DFT results

Q: What does B3LYP-D3(BJ) give for dimethyl(methylsulfanyl)borane (450 °C)?
A: The reaction energy on oxide is -0.55 eV.